Calculations on a regular As-As bond with added F near the interface of Al2O3 on As-terminated In0.5Ga0.5As(001) (1.2 Å into the In0.5Ga0.5As from interface 1, the upper As-terminated (001) face of In0.5Ga0.5As against Al2O3) with TASK (remark: one site in one model; one charge is only metastable; the passivant doesn't stay bonded at the defect; includes a wider rearrangement of the stack; the same calculation in HSE06 missed its lab check) yield a transition level above valence band of In0.5Ga0.5As (+1/0) of -0.81 eV and a transition level above valence band of In0.5Ga0.5As (0/-1) of -0.22 eV.